- PbBe2ZnSe4 (space group Pm): r²SCAN min. optical phonon freq. at Γ (imag. as negative) 38.41 cm-1
- ScGa2AlSb4 (space group C2/m): MACE-MPA-0 (machine-learned potential) min. optical phonon freq. at Γ (imag. as negative) 27.66 cm-1